| Formula | Space group | Method | Mean interatomic distance between tin and its 12 nearest neighbouring atoms [angstrom] |
|---|---|---|---|
| Na2In3Sn2Pb | Pmmm | PBE | 3.376 |